DFT results

[transition-state theory on r2SCAN+rVV10] Si(100)-2×1 with the dangling bond of every dimer atom saturated by one H, etch step (*O)2(*SiH)SiF + HF(g) + H2O(g) → (*O)(*SiH)SiF2 + *OH + H2O(g) (HF breaking the Si-O back bond, with H2O as the proton's relay; O inserted in two of its back bonds), 1.18 nm² cell (remark: this method missed its lab check on barriers): decadic logarithm of the barrier-crossing rate constant in s⁻¹ from the adsorbed state at 25 °C = 0.3, decadic logarithm of the barrier-crossing rate constant in s⁻¹ from the adsorbed state at 250 °C = 5.0, decadic logarithm of the barrier-crossing rate constant in s⁻¹ from the adsorbed state at 600 °C = 7.5